DFT results

With HSE06 on r2SCAN+rVV10 geometries, we obtain for Y-doped polar orthorhombic (Pca2_1) Hf$_{0.5}$Zr$_{0.5}$O$_2$ with Y on 6.25% of cation sites, compensating vacancies on 1.56% and uncompensated vacancies on 3.12% of the O sites (fully relaxed, one Hf$_{15}$Zr$_{15}$Y$_2$O$_{61}$ SQS, uniform switching through the tetragonal P4_2/nmc structure) a calculated band gap E$_g$ (at the transition state) of 2.02 eV.

Calculations on HfO$_2$ (Pca2₁) doped with Si at 6.25% of the cation sublattice ((111) epitaxial film, -1% biaxial strain, alloy modeled by one Hf$_{30}$Si$_2$O$_{64}$ SQS) with DFT (LDA) (remark: not checked against measurements) yield a calculated band gap E$_g$ (counting any defect levels) of 4.25 eV.

Calculations on Zn-doped tetragonal (P42/nmc) Hf$_{0.5}$Zr$_{0.5}$O$_2$ with Zn on 9.38% of cation sites and compensating vacancies on 4.69% of O sites (fully relaxed, single Zr$_{15}$Hf$_{14}$Zn$_3$O$_{61}$ SQS) with HSE06 on r2SCAN+rVV10 geometries (remark: not checked against measurements; the tetragonal cell is distorted, and is tetragonal only on average) yield a calculated band gap E$_g$ (counting any defect levels) of 5.41 eV.

With HSE06 on r2SCAN+rVV10 geometries, we obtain for the P21/c monoclinic phase of Hf$_{0.5}$Zr$_{0.5}$O$_2$ with Sr dopants at 3.12% of cation sites and charge-neutralizing O vacancies at 1.56% of sites (on a (001) polar-phase template at -2% epitaxial strain, in its own energetically favored orientation, one Zr$_{16}$Hf$_{15}$SrO$_{63}$ quasirandom configuration) (remark: not checked against measurements) a calculated band gap E$_g$ (counting any defect levels) of 5.38 eV.

With DFT-r2SCAN, we obtain for polar Pca2₁ ZrO$_2$ containing Mg on 3.12% of cation sites together with compensating O-site vacancies on 1.56% of O sites (on a (001) polar-phase template at -2% epitaxial strain, in its own energetically favored orientation, one Zr$_{31}$MgO$_{63}$ quasirandom configuration) (remark: not checked against measurements) a calculated band gap E$_g$ (counting any defect levels) of 4.10 eV.

Calculations on HfO$_2$ (Pbcn, SG 60) with aluminum at 18.8% of cation sites, charge neutrality being kept by oxygen vacancies at 4.69% of oxygen sites (fully relaxed, single Hf$_{26}$Al$_6$O$_{61}$ SQS) with HSE06 on r2SCAN+rVV10 geometries (remark: not checked against measurements) yield a calculated band gap E$_g$ (counting any defect levels) of 5.56 eV.

With HSE06 on r2SCAN+rVV10 geometries, we obtain for polar Pca2₁ HfO$_2$ containing Mn on 6.25% of cation sites together with compensating O-site vacancies on 3.12% of O sites (zero stress, one Hf$_{30}$Mn$_2$O$_{62}$ SQS supercell, best unconstrained minimum-energy path found for switching 32 f.u.) a calculated band gap E$_g$ (at the transition state) of 3.69 eV.

Calculations on non-polar orthorhombic (Pbcn) Hf0.5Zr0.5O2 with Ge on 18.8% of the cation sites (stress-free, one quasi-random Hf13Zr13Ge6O64 cell) with HSE06 on r2SCAN+rVV10 geometries (remark: not checked against measurements) yield a calculated band gap E$_g$ (counting any defect levels) of 5.57 eV.

Calculations on polar Pca2₁ ZrO$_2$ containing Gd on 6.25% of cation sites together with compensating O-site vacancies on 1.56% of O sites (film orientation (001), biaxial strain +2%, one Zr$_{30}$Gd$_2$O$_{63}$ SQS, switching path: uniform, via tetragonal) with HSE06 on r2SCAN+rVV10 geometries (remark: the tetragonal structure is no minimum here, so the path may pass by others; 4f levels left out) yield a calculated band gap E$_g$ (at the transition state) of 5.25 eV.

Calculations on monoclinic (P21/c) HfO2 with Zr on 25% of the cation sites, with the dopants filling adjacent cation planes in turn, normal to the polar phase's a axis (stress-free, Hf24Zr8O64 cell) with r2SCAN+rVV10 yield a calculated band gap E$_g$ (counting any defect levels) of 4.32 eV.

With DFT-PBEsol, we obtain for rutile-phase TiO$_2$ containing 2 Ga in place of Ti and 1 vacant O site per 12 formula units (most stable configuration found, fully relaxed cell, orthorhombic Pmm2) (remark: not checked against measurements; its symmetry isn't settled) a calculated band gap E$_g$ of 1.91 eV.

Calculations on a 5-layer stack of WS2 in AbA BaB CbC BcB CbC stacking (sites lettered from the bottom, anions in capitals) with rev-vdW-DF2 (remark: not checked against measurements) yield a calculated band gap E$_g$ of 1.05 eV.

With HSE06 on r2SCAN+rVV10 geometries, we obtain for monoclinic (P21/c) ZrO2 with Ni on 3.12% of the cation sites and compensating vacancies on 1.56% of the O sites (stress-free, one quasi-random Zr31NiO63 cell) (remark: not checked against measurements) a calculated band gap E$_g$ (counting any defect levels) of 4.52 eV.

With HSE06 on r2SCAN+rVV10 geometries, we obtain for monolayer α-In$_2$Se$_3$ (+4% in-plane biaxial strain, relaxed starting from a polar phase, metal coordination number 4 in the lower sublayer and 6 in the upper) (remark: not checked against measurements) a calculated band gap E$_g$ of 1.34 eV.

Calculations on wurtzite Ga0.75Sc0.25N with Lu on 8.33% of the cation sites (stress-free, one quasi-random Ga32Sc12Lu4N48 cell) with r2SCAN+rVV10 (remark: the same calculation in HSE06 missed its lab check) yield a calculated band gap E$_g$ (counting any defect levels) of 2.76 eV.

With r2SCAN+rVV10, we obtain for monoclinic P21/c HfO$_2$ doped with 6.25% Sn on the cation sites (on a (001) polar-phase template at -2% epitaxial strain, in its own energetically favored orientation, one Hf$_{30}$Sn$_2$O$_{64}$ quasirandom configuration) (remark: not checked against measurements) a calculated band gap E$_g$ (counting any defect levels) of 4.48 eV.